First-principles data

GaBN2 (P-4m2) (+2% uniaxial strain along [110], other dimensions held) was studied in GGA-PBEsol (remark: doubtful: the result may have an error that comes from the set-up or the analysis), where its directional harmonic mean hole mass ⟨1/mh*⟩⁻¹ equals 0.550 mₑ.
monoclinic ordered Ga0.125Al0.875Sb0.25As0.75 (Pm) was studied in OFR2, where its electron band mass equals 0.29 mₑ.